C5N4 in R3c, +3% biaxial strain in the (11-20) plane by HSE06+D3 -> strong-absorption onset (α = 10 μm⁻¹) 7.982 eV, power reflection coefficient at 589 nm 5.084 %, n at 589 nm 1.582, k at 589 nm 0.000, n at 193 nm 1.847, k at 193 nm 0.000